| Compound | Space group | Case | Functional | Remark | Result |
|---|---|---|---|---|---|
| scandium nickel silicide Sc3Ni4Si4 | Immm | r2SCAN structure, axes a < b < c | r2SCAN + Boltzmann transport with a constant relaxation time | this method missed its lab check on Hall coefficients for a constant mean free path; a component's sign depends on the scattering that is assumed | ordinary Hall effect (OHE) coefficient in a weak a-axis magnetic field at 295 K (negative for electrons) 6.56 ×10⁻¹⁰ m³/C; ordinary Hall coefficient for B ∥ b and ωcτ ≪ 1 at 295 K (RH < 0 for electrons) 4.10 ×10⁻¹⁰ m³/C; low-field ordinary Hall coefficient RH at 295 K for B ∥ c 1.29 ×10⁻¹⁰ m³/C; direction-averaged ordinary low-field Hall coefficient RH at 295 K (negative for electrons) 3.98 ×10⁻¹⁰ m³/C |
| a-InGaZnO4 obtained at a quenching rate of 270 K ps⁻¹ | - | O atom (bonded to 2 In and 2 Ga; 2.53 Å from the defect) at an O vacancy holding one H (charge -1; as H on metal; the missing O was bonded to 1 In, 1 Ga and 2 Zn; nearest metals Zn at 1.7 Å, Zn at 1.8 Å, Ga at 1.8 Å, In at 2.6 Å and Zn at 3.3 Å) | HSE06 on r2SCAN geometries | such values missed their lab check; a learned potential made the glass; it may ionize in a larger cell; metals trap two of the electrons, and in HSE06 such forms are almost never as stable as charge +1 | electric quadrupole coupling constant C_Q of the O-17 nucleus 2.38 MHz |
| gaseous WOBr4 | - | name: tetrabromooxotungsten | CCSD(T)//ωB97X-D3(BJ) | not checked against measurements | VIE 9.88 eV; AIE (cation rearranges) 9.38 eV; vertical electron affinity 3.64 eV; EA (adiabatic) 3.87 eV; vertical detachment energy (VDE) of the anion 3.93 eV |
| gaseous MoF5(OMe) | - | - | PBE0-D3(BJ) | - | total dipole moment 4.73 D; HOMO energy level -10.47 eV; calculated H-L gap 5.83 eV; ZPE correction to the electronic energy 142.8 kJ/mol; S⦵(298 K) 415 J/(mol K); harmonic frequency of the strongest IR band 716 cm-1 |
| decomposition of adsorbed Mo(CH3)Cl to adsorbed MoCl and adsorbed CH3 on the Mo(321) surface | - | - | rev-vdW-DF2 | - | r(Mo···C) of the scissile bond in the transition structure 2.91 Å; modulus of the imaginary harmonic frequency of the transition structure on a rigid slab 128 cm-1; q_Bader(ads) at the TS -0.94 e; ZPE difference between transition state and initial state -0.01 eV |
| Mo self-diffusion along the coincidence interface of Mo(110) with Ti(0001) | - | matched at 15:14 surface cells, rotated by 0.4°, Ti strained by 1.4% and -0.6% | DFT-PBEsol | the same calculation in r2SCAN missed its lab check; an idealized interface; may depend on the cell's width; metastable, as the host can rebuild around the defect; the interface's composition is only metastable; not relaxed in its magnetic state | Mo SIA migration energy along [-111] 6.75 eV; Mo SIA migration energy along [1-12] 6.46 eV |
| interstitial fluorine just below the aluminum-terminated (001) surface of θ-phase CuAl2 | - | the most weakly bound atom of an adsorbed layer of 5.5 F atoms/nm² (4 per cell), with the others left on the surface, most stable site 2.15 to 5 Å deep | BEEF-vdW on rescaled rev-vdW-DF2 geometries | the same calculation in rev-vdW-DF2 missed its lab check on pure metals | E_rel with respect to F_ads 1.61 eV |
| ordered In0.75Al0.25As | P-43m | Fe_In, an ordered alloy | DFT-HSE06 | - | distance between Fe and its nearest neighbor As in the 0 charge state 2.46 Å; magnitude of the Fe displacement from its lattice site for defect charge 0 0.01 Å; distance between Fe and its nearest neighbor As in the -1 charge state 2.48 Å; magnitude of the Fe displacement from its lattice site for defect charge -1 0.01 Å |